DFT results

According to r2SCAN, cleavage through a sheet of Pt on Ru sites in the (0001) plane of ruthenium (Ru) (No. 194) (Γ_Pt = 3.95 nm⁻² (1 per 4 primitive 2D cells), cell charge q = 0, cleaved between atomic planes spaced by 2.13 Å) (remark: this method missed its lab check) has a change in relaxed work of separation per Pt atom (bulk-to-surface segregation energy, negative if embrittling) of -0.82 eV and a relative change in relaxed W_sep vs. the pure crystal of -9.0 %.